DFT results

DD-PBE0 on HSE06 geometries gives the H_i-Al_La associate in A-type lanthanum(III) oxide (charge 0, spin 1/2, about C1 symmetry, nucleus: La with 7 O at 2.33 to 2.76 Å, 6.75 Å from the atom with the most spin) (remark: this charge is never the stable one; the cell is far too small for this state; the isotropic part lacks core polarization) an isotropic ¹³⁹La hyperfine coupling a of 21.4 MHz and an axial ¹³⁹La hyperfine coupling b (A∥ = a + 2b) of -0.37 MHz.